Calculated properties

| Formula | Functional | Remark | Result |
|---|---|---|---|
| tetragonal Bi2O2Se(101)/orthorhombic Bi2O2S(011) junction | r²SCAN+rVV10 | - | W_sep 1.33 J m-2; minimum interfacial distance 2.31 angstrom; interface dipole Δ 0.0607 eV |
| F-43m CdSe(110) on Imma Zn2SnO4(010) [spinel (110)] | r²SCAN+rVV10 | - | W_sep 1.24 J m-2; minimum interfacial distance 2.25 angstrom; interface dipole Δ 0.252 eV |
| β-PbF2(110)/cubic ZnSe(110) junction | r²SCAN+rVV10 | - | W_sep 0.649 J m-2; minimum interfacial distance 1.97 angstrom; interface dipole Δ -1.57 eV |
| cubic NaCl(100)/cubic SrTiO3(100) junction | r²SCAN+rVV10 | - | W_sep 1.10 J m-2; minimum interfacial distance 2.53 angstrom; interface dipole Δ 0.293 eV |
| P21/c MoO2(10-1) on Pnma SnS(100) | r²SCAN+rVV10 | this method failed a lab check: work of separation | W_sep 0.330 J m-2 |
| cubic KCl(100)/rhombohedral GeTe(11-20) junction, fit 2 | r²SCAN+rVV10 | - | W_sep 0.206 J m-2; minimum interfacial distance 3.71 angstrom; interface dipole Δ -0.331 eV |
| cubic TiN(100)/rhombohedral Bi(01-12) junction | r²SCAN+rVV10 | - | W_sep 0.809 J m-2; minimum interfacial distance 3.18 angstrom; contact potential difference Φ(TiN) − Φ(Bi) -1.25 eV |
| orthorhombic TiGe2(010)/cubic BP(110) junction | r²SCAN+rVV10 | this method failed a lab check: work of separation | W_sep 2.13 J m-2 |
| F-43m GaN(110) on P-4m2 Si3Ge(112) [diamond structure (110)] | r²SCAN+rVV10 | - | W_sep 2.08 J m-2; minimum interfacial distance 1.80 angstrom; interface dipole Δ -0.739 eV |
| tetragonal CdSnAs2(110)/chalcopyrite AgGaTe2(110) junction | r²SCAN+rVV10 | - | W_sep 1.07 J m-2; minimum interfacial distance 2.42 angstrom; interface dipole Δ -0.0423 eV |
| tetragonal Cr5B3(101)/tetragonal AlGaAs2(112) [zincblende (110)] junction | r²SCAN+rVV10 | this method failed a lab check: work of separation | W_sep 2.58 J m-2 |
| L12 NbRh3(110)/InSe(0001) (P63/mmc) junction | r²SCAN+rVV10 | this method failed a lab check: work of separation | W_sep 1.97 J m-2 |
| rock-salt MgO(100)/pyrite-type RuTe2(100) junction | r²SCAN+rVV10 | - | W_sep 0.377 J m-2; minimum interfacial distance 3.10 angstrom; interface dipole Δ -0.201 eV |
| fcc Pt(111)/zinc-blende ZnTe(111)A junction, fit 4 | r²SCAN+rVV10 | this method failed a lab check: work of separation | W_sep 2.25 J m-2 |
| Fm-3m BaS(100) on Fm-3m SrS(100) | r²SCAN+rVV10 | - | W_sep 0.334 J m-2; minimum interfacial distance 3.37 angstrom; interface dipole Δ -0.0539 eV |
| cubic ZnSe(110)/orthorhombic ScAlN2(010) [wurtzite (10-10)] junction, fit 2 | r²SCAN+rVV10 | - | W_sep 1.09 J m-2; minimum interfacial distance 1.97 angstrom; interface dipole Δ 1.91 eV |
| Pm-3m KMgF3(100) on Fm-3m Li2O(111) | r²SCAN+rVV10 | - | W_sep 0.793 J m-2; minimum interfacial distance 1.91 angstrom; interface dipole Δ 0.937 eV |
| Fm-3m BaO(100) on I4/mmm Bi2O2Se(112) | r²SCAN+rVV10 | - | W_sep 0.788 J m-2; minimum interfacial distance 2.18 angstrom; interface dipole Δ -1.95 eV |
| rhombohedral Sb(0001)/fluorite-type HgF2(111) junction | r²SCAN+rVV10 | this method failed a lab check: work of separation | W_sep 0.898 J m-2 |
| P63/mmc Co(0001) on Fm-3m Li2O(111) | r²SCAN+rVV10 | this method failed a lab check: work of separation | W_sep 0.631 J m-2 |
| fcc Rh(100)/orthorhombic AlGaN2(010) [wurtzite (10-10)] junction | r²SCAN+rVV10 | this method failed a lab check: work of separation | W_sep 3.01 J m-2 |
| Fm-3m TaN(100) on Pnma YF3(010), fit 2 | r²SCAN+rVV10 | this method failed a lab check: work of separation | W_sep 1.01 J m-2 |
| P63/mmc Pt2B(0001) on F-43m AlSb(111)A, fit 2 | r²SCAN+rVV10 | this method failed a lab check: work of separation | W_sep 2.06 J m-2 |
| rhombohedral Cs2O(10-14)/cubic KMnF3(100) junction | r²SCAN+rVV10 | - | W_sep 1.29 J m-2; minimum interfacial distance 1.96 angstrom; interface dipole Δ -1.92 eV |